We ran DFT-PBEsol on aluminum diffusing along a symmetric Σ3 (112)[1-10] tilt grain boundary in BCC molybdenum (remark: the same calculation in r2SCAN missed its lab check) and found that its ΔE_seg (reference: most stable solute site in bulk Mo, negative = segregation favored) is 0.01 eV.